Crystal; Space group; Case; Functional; Remark; Result
ScAl7N8; Cm; Ce on Al's site, an ordered alloy, on the 2a site with 4 N neighbours at a mean 1.91 Å; r2SCAN with HSE06 band edges; "less sure for a partly filled d or f shell; the host's gap may be too narrow; not checked against measurements"; "transition level above valence band (+1/0) 2.83 eV; transition level below conduction band (+1/0) 2.51 eV; transition level above valence band (0/-1) 4.91 eV; transition level below conduction band (0/-1) 0.43 eV"
initially bare Al(100), after adsorbing 9.4 S per nm²; -; 1.27 nm² cell; r2SCAN+rVV10; "a rebuilt layer, which a real surface needn't reach; from a provisional projection"; "mean S-Al ICOHP (added S bonded to 3 Al) -4.73 eV; mean S-Al bond order ICOBI (added S bonded to 3 Al) 0.66"